Computed values

r²SCAN+rVV10 predicts that an α-In2Se3-type monolayer of AlGaS2Se (S-Al-Se-Ga-S from the bottom) (relaxed from a polar start, fourfold metal below and sixfold above) (remark: not checked against measurements; another form is lower than the polar one) has an Al-Se distance for Al with 4 neighbors of 2.29 angstrom, an Al-S distance for Al with 4 neighbors of 2.32 angstrom, a Ga-S distance for Ga with 6 neighbors of 2.38 angstrom and a Ga-Se distance for Ga with 6 neighbors of 2.68 angstrom.